Simulation summary

r²SCAN run on Ti₂FeRu₄RhB₂ (103̄) surface in P2/m, no. 10 finished: surface energy = 2.83 J/m2
r²SCAN run on Li₅Ni₇O₁₂ in C2, no. 5 finished: largest atomic moment = 1.59 μB, magnetisation = 0.00 T, lead of parallel spins over the best other order = -54 meV per magnetic atom
r²SCAN+D4 run on alpha-mercury(I) molybdate in C2/c, no. 15 finished: energy of formation = -1.40 eV/atom
TDDFT on the F centre (PBE0, in an embedded cluster) run on zinc blende magnesium monosulfide finished: mean energy of the F centre's absorption band by TDDFT = 2.96 eV, photon energy of the lowest part of the F centre's band by TDDFT = 2.96 eV, splitting of the F centre's band by TDDFT = 0.00 eV
vdW-DF3-opt2 run on Y2BC in C2/m finished: net moment = 0.00 μB/atom
r²SCAN run on Ho₅Tl₂Ga in I4/mcm, no. 140 finished: shear modulus = 22 GPa, Young's modulus = 59 GPa
r²SCAN run on Y₈NbPd₇Bi₈ in F4̄3m, no. 216 finished: density = 8.73 g/cm³, energy above competing phases = 126 meV/atom, cohesive energy = 4.48 eV/atom, states at Fermi level = 0.03 per eV per atom
r²SCAN run on TaNb₄C₄ in Cm, no. 8 finished: volume = 12.3 Å³/atom
r²SCAN+rVV10 run on Si₂Se in Cmcm, no. 63 finished: density = 3.27 g/cm³, energy above competing phases = 53 meV/atom, cohesive energy = 4.31 eV/atom
r²SCAN run on Y₅ThN₆ in C2/m, no. 12 finished: bulk modulus = 171 GPa
DD-r²SCANH with spin-orbit coupling run on HgCdS2 in I-42d finished: theoretical band gap = 1.40 eV
r²SCAN+rVV10 run on Sc2CuSb4 in P-4m2 finished: shear modulus = 33 GPa, Young's modulus = 87 GPa
the study of a defect (r²SCAN, against HSE06's band edges) run on Bi₂Mg₄O₉ in P3̄c1, no. 165, Bi-site Si (SiBi) finished: defect's formation energy in mid-gap, under the growth that favours it = 2.49 eV
r²SCAN run on Pt3Te2 in Cmcm, (110) surface (remark: perhaps lowered by a distortion) finished: surface energy = 0.19 J/m2
HSE06 run on CdZn7P8Se8S16 in C2 finished: theoretical band gap = 2.75 eV
r²SCAN run on Cu₂₃Al₈Cl in P4/mmm, no. 123, spin polarisation off finished: volume = 12.4 Å³/atom
r²SCAN+rVV10 run on PaZr2 in P-6m2, (11-20) surface finished: work function = 4.02 eV
RPBE run on ZrAl₂Si (112) surface in I4̄m2, no. 119 (remark: on (112), next to Al and Zr) finished: barrier to splitting adsorbed H2 in RPBE = 0.33 eV, transition-state energy for splitting H2 in RPBE = -0.01 eV, energy of H2's fragments side by side in RPBE = -0.72 eV
r²SCAN run on SrCu₄Si (110) surface in Cmmm, no. 65 finished: adsorption energy of H by r2SCAN = -0.77 eV, adsorption energy of NH2 by r2SCAN = -1.01 eV, adsorption energy of H less that of NH2 by r2SCAN = 0.24 eV
r²SCAN+rVV10 run on Ca3NF3 in Pm-3m, (100) surface finished: surface energy = 0.70 J/m2
r²SCAN+rVV10 run on Tl₄TeCl₂ in I4̄2d, no. 122 finished: elongation of the equilibrium shape = 1, flatness of the equilibrium shape = 1.12, mean surface energy of the equilibrium shape = 0.29 J/m², formation energy of a 5 nm particle = -0.744 eV per atom, sphericity of the equilibrium shape = 0.96
r²SCAN run on Ag2MgGeTe4 in I-4, (001) surface (remark: may be polar) finished: surface energy = 0.38 J/m2
r²SCAN run on Zr4Cu2In5 in P2/m, (10-2) surface finished: surface energy = 1.29 J/m2
r²SCAN run on ScTiO (110) surface in P4/nmm, no. 129 finished: adsorption energy of whole NH3 in r2SCAN = -1.04 eV